Calculated properties

* the aqueous cleavage of the Ge-H bond of GeH(GeH3)2-H (a cluster model of germanium) by OH⁻ with N(CH3)4⁺, 3 further explicit waters, etchant at 1 mol/L, its parts already together, direct path with no adduct: r2SCAN-D4/SMD//B3LYP-D4 (remark: this method missed its lab check; the change with temperature is unreliable; rough, as its top isn't a saddle; ωB97M-V's barriers for Ge and SiGe are far above those from measured etch rates) log₁₀(k_TST/s⁻¹) per bond (80 °C, [preassociated etchant] = 1 M) -5.7
* vacuum-separated HfO₂ (011) slab containing 8 cation planes and constructed from the non-centrosymmetric orthorhombic structure (space group Pca2_1), polar axis ∥ c, biaxial strain ε = -1.5%, uncapped, P+ and P− faces as in the as-cut film: one-shot HSE06 on r2SCAN+rVV10 orbitals and geometries (remark: not checked against measurements; the film left that phase as it relaxed, and what it became depends on the search) (E_slab − N·E_bulk)/(2A), with E_bulk at the same strain as the slab 1.279 J/m2, total energy referenced to the zero-strain bulk monoclinic phase (space group P21/c) 452.8 meV per cation
* amorphous oxide with a metal composition of In:Ga:Zn = 5:1:6, Zn atom (bonded to 4 O; 3.78 Å from the defect) at an O vacancy (charge +2; the missing O was bonded to 1 In and 3 Zn; nearest metals Zn at 1.8 Å, Zn at 2.4 Å, Zn at 2.5 Å, Zn at 2.9 Å and In at 3.2 Å): LAK on r2SCAN geometries (remark: such values missed their lab check; a learned potential made the glass) ⁶⁷Zn NMR quadrupolar coupling parameter C_Q 24.1 MHz
* Si(110), with one H on each top Si atom, reaction Si2H6 → SiH2(SiH3)* + H* (opening one of the surface's Si-Si bonds), 1.25 nm² cell, gas at 10 Pa: transition-state theory on HSE06-D3(BJ)//r2SCAN+rVV10 (remark: r2SCAN+rVV10 missed its lab check on sticking probabilities; the product can fall back, so it assumes a further step that takes 1 s; with estimated vibrations) log10 of the net rate per site in s⁻¹ at 150 °C, ignoring competing reactions -24.7, log10 of the net rate per site in s⁻¹ at 250 °C, ignoring competing reactions -19.8, log10 of the net rate per site in s⁻¹ at 350 °C, ignoring competing reactions -17.1, log10 of the net rate per site in s⁻¹ at 450 °C, ignoring competing reactions -16.3
* amorphous SiO2 with 4.1 OH per nm², reaction [CHO2]* + MoO2Cl2 → Cl* + [CHO2]MoO2Cl at a full inhibitor layer of HCOOH (bound by HCOOH + OH* → CHO2* + H2O; 4.1 per nm²), less one molecule per cell,, 1.45 nm² cell, gas at 10 Pa: transition-state theory on rev-vdW-DF2//r2SCAN+rVV10 (remark: not checked against measurements; one patch of a glass that a learned potential made; the slab has a lower form; with estimated vibrations) log10 of the net rate per site in s⁻¹ at 250 °C, ignoring competing reactions -9.0, log10 of the net rate per site in s⁻¹ at 400 °C, ignoring competing reactions -7.2, log10 of the net rate per site in s⁻¹ at 550 °C, ignoring competing reactions -6.0
* ruthenium adatom on iridium (110): r2SCAN+rVV10 (remark: this method missed its lab check on barriers; functionals disagree on its spin; the slab's magnetism may be an artefact) activation energy for surface diffusion by hopping, second-lowest-barrier direction 1.644 eV
* zircon-type HfSiO₄, boron substitutional on silicon, charge -1, atom: Si with 4 O at 1.62 to 1.63 Å, 3.6 Å from the defect: HSE06 ΔSCF on r2SCAN geometries (remark: such values missed their lab check; the frozen core may make Si's shifts 10 to 20% too large) Si 2p binding energy shift with respect to the pristine bulk -0.27 eV
* InGaZnO₄ in a low-density amorphous state at 5.53 g/cm³, In atom (neighbours O at 2.08, 2.09, 2.17, 2.18 and 2.23 Å; nearest metal Ga at 2.96 Å; 4.73 Å from the defect) at an O vacancy holding one H (charge 0; as H on metal; the missing O was bonded to 3 In and 1 Ga; nearest metals In at 1.9 Å, Zn at 2.1 Å, In at 2.3 Å, Ga at 3.0 Å and Ga at 3.5 Å): LAK on r2SCAN geometries (remark: a learned potential made the glass; this form is never the stable one in HSE06) integrated s spin density within the atom's PAW sphere 0.004 electrons, p-orbital spin population in the atom's PAW sphere 0.001 electrons, on-site d spin population (PAW sphere) 0.000 electrons